Computed values

1. antiparallel bilayer of Sb2Te3 midway between AbCaB CbAcB and AbCaB AcBaC stacking, anion positions in capital letters, lowest atomic plane first: optB86b-vdW (remark: not checked against measurements; sensitive to the choice of valence shells) energy relative to AbCaB CbAcB stacking 35.82 meV per unit cell, interlayer spacing d (between the facing atomic planes) 3.064 Å